First-principles data

compound & space group & case & method & remark & result \\
\hline
ordered AlAs0.75Sb0.25 & Pmm2 & at 6 gigapascals & r²SCAN & - & cell volume per atom 22.7 A^3/atom \\
RhRuMnGe & F-43m & - & GGA-PBEsol & - & second-order elastic constant C12 190.5 GPa; second-order elastic constant C44 124.6 GPa; highest spin magnetic moment among all atomic sites 3.365 μ_B; ν_VRH 0.317; longitudinal acoustic velocity (polycrystalline average) 5.962 km/s; polycrystalline transverse sound velocity 3.087 km/s \\
HgCd3Sb4As2P2 & Cm & - & MACE-MPA-0 (machine-learned potential) & - & ΔEf 0.11 eV atom⁻¹ \\
PtTa & P4/nmm & - & WC & doubtful: it includes the strain energy of another functional's geometry & total-energy difference E − E_P4/mmm 45.71 meV/atom \\
KHBr2 & P6_3/mmc & - & r²SCAN & - & CBM effective mass 0.44 m_e \\
α-VBiPbO5 & - & at 7.5 gigapascals & CHGNet 0.3.0 (machine-learned potential) & - & cell volume per atom 14.3 A^3/atom \\
Sc2GeS & R-3m & - & PET-OMat-S (machine-learned potential) & - & ΔEf -1.34 eV atom⁻¹ \\
Sc3O & R-3c & - & GGA-PBEsol & - & lowest Γ-point phonon frequency excluding acoustic modes (imaginary reported as negative) 129.1 1/cm; phonon-limited basal-plane resistivity at 300 K 135.8 uOhm cm; phonon contribution to the c-axis resistivity at 300 K 34.89 uOhm cm; electron-phonon interaction constant lambda 0.354; mean free path of electrons at 300 K 2.501 nm \\
ZnCdMg4S6 & P2/m & - & GGA-PBEsol & - & density 3.682 g/cm3; average nearest-neighbor distance 2.580 Å; unit-cell edge length a 6.378 Å; b-axis lattice constant 3.678 Å; lattice parameter c 8.984 Å; interaxial angle β in the conventional cell 90.09 ° \\
WZrGe & P-62m & - & r²SCAN & - & density 11.06 g/cm3; average nearest-neighbor distance 2.673 Å; unit-cell edge length a 7.141 Å; lattice parameter c 3.547 Å; mean distance between the zirconium site and the 13 closest atoms 3.039 Å \\
Pb6S2Se3Te & C2/m & - & GGA-PBEsol & - & unit-cell edge length a 18.79 Å; b-axis lattice constant 4.313 Å; lattice parameter c 8.625 Å; density 8.164 g/cm3; average nearest-neighbor distance 2.981 Å; interaxial angle β in the conventional cell 103.3 ° \\
SrBaGe4P4 & P2/m & - & rVV10 & - & cell volume per atom 24.2 A^3/atom \\
Ti2C & P-31m & - & PBEsol+DMFT & - & computed band gap 0.00 eV \\
ZrHfS3Se & Cm & - & rVV10 & - & bulk modulus K 38 GPa \\
MgPt5As & P4/mmm & - & MACE-MPA-0 (machine-learned potential) & without LO-TO splitting & highest optical phonon frequency at Γ 251 1/cm \\
RuHfBaAs2 & I-4m2 & - & r²SCAN & - & ρλ product along [001] 84.93 10⁻¹⁶ Ω m² \\